DFT results

freestanding (010)-oriented monoclinic ZrO2 (P21/c) thin film with a thickness of 6 cation layers, H2O uptake: 3 per 27 Å² per face
functional: r2SCAN+rVV10
remark: not checked against measurements; some molecules are loosely bound and turn easily; sensitive to the arrangement of H; the k-mesh can miss a band edge
ionisation potential averaged over the two faces: 5.85 eV
EA (average of both surfaces): 1.55 eV
calculated band gap (counting any surface states): 4.29 eV

freestanding (101)-oriented HfO2 thin film 8 cation layers thick, cut from the ferroelectric orthorhombic Pca2_1 phase, polar axis: c, cell: 1x2 (73 Å²), adsorbates: OH⁻ (positive face) and H⁺ (negative face), pairs per cell: 1
functional: one-shot HSE06 on r2SCAN+rVV10 orbitals and geometries
remark: not checked against measurements; sensitive to the arrangement of H; the k-mesh can miss a band edge
ionization potential (IP) on the positive-polarization side: 6.07 eV
ionization energy of the negative polar surface: 7.00 eV
E_vac − E_CBM at the positive polar face: 1.91 eV
χ (P⁻ surface): 2.84 eV
calculated band gap (counting any surface states): 4.16 eV

free-standing (101) slab of tetragonal (P42/nmc) Hf0.5Zr0.5O2 with 3 cation layers, orientation given in the axes of a 3.6 × 3.6 × 5.2 Å cell, Hf planes alternating with Zr planes, 4 H2O per surface, in-plane cell area 45 Å²
functional: r2SCAN+rVV10
remark: not checked against measurements; it may have no barrier to the lower form; sensitive to the arrangement of H; only metastable; the k-mesh can miss a band edge
IE (higher-E_vac face): 5.92 eV
IP (surface with the lower vacuum level): 5.89 eV
electron affinity (EA) at the higher-vacuum-level face: 1.07 eV
electron affinity (EA) on the lower-vacuum-level side: 1.04 eV
calculated band gap (counting any surface states): 4.85 eV